Calculated properties

V_O–N complex near the a-Al2O3/a-In3GaZn2O8 interface, 0.4 Å from interface 1 on the amorphous In3GaZn2O8 side / HISS (remark: one site in one model; the passivant doesn't stay bonded at the defect; the same calculation in HSE06 missed its lab check) / ε(+2/+1) − E_VBM, a-In3GaZn2O8 1.27 eV
V_O near the a-HfO2/a-In3GaZn2O8 interface, 2.0 Å from interface 1 on the amorphous HfO2 side / HSE06 (remark: one site in one model; one charge is only metastable; a lower structure may be missing; this method missed its lab check) / ε(+2/0) − E_VBM, a-In3GaZn2O8 3.57 eV